Simulation summary

crystal	space group	case	theory	theoretical smallest valence-to-conduction band gap at the same k-point [eV]
RbLiTa₂O₆	R3	fixed KLiTa₂O₆ cell	PBEsol	2.780